Computed values

According to r2SCAN, an O6 Ta1 Ti2(0 0 1) slab (P4_2/mnm) (thickness t = 8.9 Å) has an ionization potential of 3.9 eV.
At the PBEsol level, the (001) surface of VSn (I4/mmm) (14.8 Å film) shows a density of states within about 0.2 eV of the Fermi level of 0.623 states/eV per atom.
According to HISS, NbFeP (Pnma) has a density of states within about 0.4 eV of the Fermi level of 0.182 states/eV per atom.
At the r2SCAN level, Ag3 Ba3 Ca1 Pd3 Sr2 (C2) shows a transverse speed of sound in a polycrystal of 1.636 km/s and an elastic Debye temperature of 174.0 K.
According to PBEsol, a phosphorus atom occupying an oxygen lattice site (P_O) (site 4 of 4) in Cu2 Ga1 In1 O4 (Imm2) (1/16 substitution) has a substitution energy of 4.8 eV.
In experiments on undoped Ga1 N1 (P63mc), the band gap is 3.39 eV (bulk). At the r2SCAN level, a rhenium atom occupying a gallium lattice site (Re_Ga) in Ga1 N1 (1/18 substitution) shows a calculated widest gap near the Fermi level of 2.478 eV and a calculated gap between filled and empty levels of 0.000 eV.
According to HSE06+D3, an ultrathin sheet of Ga3 In3 S1 Se5 (Cm) (2L) (remark: doubtful) has an electron affinity of 4.0 eV.
At the LDA level, a Ca1 Ge3 V1(10-10) slab (P6_3/mmc) (thickness t = 10.6 Å) shows a density of states within about 0.2 eV of the Fermi level of 0.370 states/eV per atom.
According to HSE06, a neutral missing aluminum atom (v_Al) (5-fold site) in Ag1 Al6 Sr1 (P4/mmm) (relative to the pure elements, supercell of 32 atoms) (remark: doubtful: it includes the strain energy of another functional's geometry) has a formation energy of 1.2 eV.
At the r2SCAN level, a neutral platinum-on-palladium antisite (Pt_Pd) (site 1 of 7) in Cu1 Pd14 Pt1 (Amm2) (relative to the pure elements, supercell of 48 atoms) shows a formation energy of -0.2 eV.
According to PBEsol, a neutral iron-on-palladium antisite (Fe_Pd) in Fe6 Pd1 Pt1 (P4/mmm) (32-site supercell) has a mean outward shift of the defect site's first shell of neighbours of -0.038 Å and a largest shift of a host atom of 0.043 Å.
At the HSE06 level, a phosphorus atom occupying an oxygen lattice site (P_O) (site 2 of 3) in Fe3 O4 (Cmcm) (1/24 substitution) (remark: doubtful: the cell isn't fully relaxed) shows a density of states within about 0.4 eV of the Fermi level of 0.003 states/eV per atom, a net spin moment of the cell of 7 μB and a largest spin moment on one atom of 4.119 μB.
According to SOGGA11-X, a gallium atom occupying an aluminum lattice site (Ga_Al) in ordered AlAs0.5Sb0.5 (I-42d) (3.12% Ga substitution) has a calculated widest gap near the Fermi level of 3.524 eV and a calculated gap between filled and empty levels of 3.524 eV.
According to PBEsol, a B3 Ga1 N3 P1(11-20) slab (P3m1) (thickness t = 4.3 Å) has an ionization potential of 5.1 eV.
According to MS-PBEl, a strontium atom occupying a lutetium lattice site (Sr_Lu) in Cu1 Lu1 O2 (P6_3/mmc) (1/8 substitution) has a net spin moment of the cell of 1.001 μB and a largest spin moment on one atom of 0.136 μB.
According to HSE06, a neutral Zn vacancy in MgCu2Zn4 (I4/mmm) (28-atom cell) has a density of states within about 0.4 eV of the Fermi level of 0.241 states/eV per atom.
According to HSE06, a Ba2 In4 Ir1 Pd1(0 1 0) slab (Amm2) (thickness t = 4.5 Å) has a calculated band gap of 0.0 eV.
According to HSE06, a delta-LiAlO2(1 1 0) slab (thickness t = 8.2 Å) has a surface energy of 2.1 J/m².
According to PBEsol, Cl1 Hg4 I1 N2 (P6_3/mmc) (remark: doubtful) has a mean electronic relative permittivity of 5.602 and a long-wavelength refractive index (mean over directions) of 2.367.
According to HISS, the (100) surface of B2NP (P-4m2) (7.2 Å film) has an electron affinity of 4.3 eV.
At the PBEsol+D3 level, As1 Sb1 Sr3 (Pmmn) shows a formation energy of -1.2 eV per atom.
According to LDA, an Al1 Co2 U2(1 0 0) slab (P4/mbm) (thickness t = 14.0 Å) has a density of states within about 0.2 eV of the Fermi level of 1.878 states/eV per atom, a spin polarisation near the Fermi level of 34.03 % and a largest spin moment on one atom of 1.818 μB.
At the r2SCAN level, Ag2Pd3 (Fmmm) shows a density of states within about 0.4 eV of the Fermi level of 0.824 states/eV per atom.
According to SevenNet-l3i5 (machine-learned potential), ordered ZnSe0.375Te0.625 (Cm) has a formation energy of -0.5 eV per atom.